Q: What does r²SCAN+rVV10 give for lone Na adatom on a suspended h-BN sheet, one layer thick, with a tetravacancy of one N and its three neighbours, its 6 edge atoms each saturated with one H (at the highest point of the minimum-energy path through the sheet)?
A: The shortest Na-B distance is 2.91 Å and the energy penalty for distorting the sheet is 0.80 eV.